We ran PET-OMat-S (machine-learned potential) on trigonal Al3NPAs [P3m1] and found that its wavenumber of the lowest-lying optical phonon at the Brillouin zone centre (negative if imaginary) is 76.83 cm-1.
When BiCl [C2/m] is calculated with r2SCAN+D3(BJ), the wavenumber of the lowest-lying optical phonon at the Brillouin zone centre (negative if imaginary) is 30.36 cm-1.
When 2H-Ag is calculated with RPBE, the wavenumber of the lowest-lying optical phonon at the Brillouin zone centre (negative if imaginary) is 58.68 cm-1.
When cubic Ti3AuC [Pm-3m] is calculated with optB88-vdW, the wavenumber of the lowest-lying optical phonon at the Brillouin zone centre (negative if imaginary) is 121.4 cm-1.
We ran PET-OMat-S (machine-learned potential) on trigonal NiSnN2 [P3m1] and found that its wavenumber of the lowest-lying optical phonon at the Brillouin zone centre (negative if imaginary) is 73.80 cm-1.
When cubic Ca6SnBiN2 [Fm-3m] is calculated with r2SCAN, the wavenumber of the lowest-lying optical phonon at the Brillouin zone centre (negative if imaginary) is 83.92 cm-1.
We ran PBEsol on Ba4Ta2O9 [P63/m] (-1.2% biaxial strain in the (0001) plane) and found that its wavenumber of the lowest-lying optical phonon at the Brillouin zone centre (negative if imaginary) is 36.67 cm-1.
When Li2CuAs [Fm-3m] is calculated with LDA, the wavenumber of the lowest-lying optical phonon at the Brillouin zone centre (negative if imaginary) is 73.11 cm-1.
We ran PBE on cubic perovskite LaAlO3 (under biaxial strain of +2.4% in the (001) plane, other dimensions fixed) and found that its wavenumber of the lowest-lying optical phonon at the Brillouin zone centre (negative if imaginary) is 110.6 cm-1.
We ran MACE-MPA-0 (machine-learned potential) on monoclinic H2CuSiO4 [Pm] and found that its wavenumber of the lowest-lying optical phonon at the Brillouin zone centre (negative if imaginary) is 134.3 cm-1.
We ran PBEsol on rutile MgF2 [P42/mnm] (-3% uniaxial strain along [100]) and found that its wavenumber of the lowest-lying optical phonon at the Brillouin zone centre (negative if imaginary) is 84.77 cm-1 and its one-third of the trace of the high-frequency dielectric tensor is 2.003. In the lab, unstrained MgF2 (rutile, P42/mnm) shows an electronic permittivity of 1.9.
When a sheet of FeSe is calculated with LDA (remark: doubtful), the wavenumber of the lowest-lying optical phonon at the Brillouin zone centre (negative if imaginary) is 149.4 cm-1.